Simulation summary

Calculations on a shorted capacitor of polar (Pca21) Hf0.5Zr0.5O2 (001) between O-ended IrO2(100) electrodes (8 cation planes thick, ordered alloy, rutile IrO2 strained to fit the film, abrupt single-domain model, polarization counted from cubic fluorite, with 1/2 O removed for each outermost cation at its top interface, polarized toward the top interface, at the interface that the polarization points away from) with r2SCAN+rVV10 (remark: not checked against measurements; an electrode reconstructed; the film became distorted at an interface; the film reconstructed here) yield a surface density of contacts between the film's Hf and the electrode's O of 6.3 per nm², a min. contact length (film Hf to electrode O) of 2.14 Å, an interatomic distance averaged over Hf(film)···O(electrode) contacts of 2.39 Å, a surface density of contacts between the film's Zr and the electrode's Ir of 7.6 per nm², a min. contact length (film Zr to electrode Ir) of 2.88 Å and an interatomic distance averaged over Zr(film)···Ir(electrode) contacts of 3.38 Å.